Calculated properties

Q: What does DFT-r2SCAN give for a chemically disordered alloy of (Ti0.25Zr0.75)2S (No. 58)?
A: The mixing energy is 28.3 meV/atom, the interaction parameter is 0.227 eV per shared site, the density is 6.02 g/cm³ and the volume above Vegard's law is 0.8 %.

Q: What does DFT-r2SCAN give for a (110)-oriented BaCuSi surface (No. 198) (half a layer of Ba termination above BaCuSi)?
A: The outer atoms move out from slab middle (Ba) is -0.13 Å.